{"formula": "hexagonal BaCuSb", "sg": "P63/mmc, No. 194", "case": "(10-10) in-plane biaxial strain of +1%", "xc": "CHGNet 0.3.0+D3(BJ) (machine-learned potential)", "volume [Å³ per atom]": 28}
{"formula": "monoclinic Ta4Te7S", "sg": "Pm, No. 6", "case": "(001) in-plane biaxial strain of +1.5%", "xc": "optB88-vdW", "density of states within about 0.4 eV of the Fermi level [states/eV per atom]": 0.553}
{"formula": "cubic HgO", "sg": "F-43m, No. 216", "xc": "DFT-PBEsol", "reflectance at 589 nm [%]": 23.71, "extinction coefficient at 193 nm": 0.457}
{"formula": "orthorhombic CuO", "sg": "Cmce, No. 64", "case": "[010]–[100] shear strain: +2.25%", "xc": "r2SCAN+rVV10", "mean distance to the nearest neighbour [Å]": 1.962, "shortest distance from O to its first shell of neighbours [Å]": 1.962, "longest distance from O to its first shell of neighbours [Å]": 1.966}
{"formula": "tetragonal Cu4MnTe4", "sg": "I-42m, No. 121", "xc": "DFT-PBEsol", "energy of formation [eV per atom]": 0.0}
{"formula": "Ti3Ru2Al", "sg": "P4/mmm", "xc": "DFT (r2SCAN)", "bulk modulus [GPa]": 181}
{"formula": "stannite Cu2ZnSiTe4", "sg": "I-42m, No. 121", "case": "-3% uniaxial deformation along [110]", "xc": "PET-MAD-S 1.6 (machine-learned potential)", "energy relative to the unstrained cell [meV/atom]": 5.300, "uniaxial stress, positive in tension [GPa]": -2.111}
{"formula": "BaCaCuZn4Ge3", "sg": "P-4m2", "case": "+3% biaxial strain in the (001) plane, other dimensions held", "xc": "DFT-PBEsol", "density of states within about 0.4 eV of the Fermi level [states/eV per atom]": 0.345, "energy relative to the unstrained cell [meV/atom]": 14.41, "mean in-plane stress, positive in tension [GPa]": 3.702}
{"formula": "tetragonal AgInAl5", "sg": "P4/mmm, No. 123", "xc": "DFT-PBEsol", "density of states within about 0.2 eV of the Fermi level [states/eV per atom]": 0.369}
{"formula": "C13H16Ru", "sg": "P212121", "case": "at 8 GPa", "xc": "HISS", "mean electron mass [electron masses]": 3.52}
{"formula": "monoclinic Pb6Cd4Se4TeS5", "sg": "Pm, No. 6", "case": "-1.5% uniaxial deformation along [100]", "xc": "DFT (r2SCAN)", "calculated band gap [eV]": 0.6}
{"formula": "hexagonal SrIr3Al2", "sg": "P6/mmm, No. 191", "xc": "SevenNet-0 (machine-learned potential)", "remark": "without LO-TO splitting", "top optical phonon [cm⁻¹]": 327}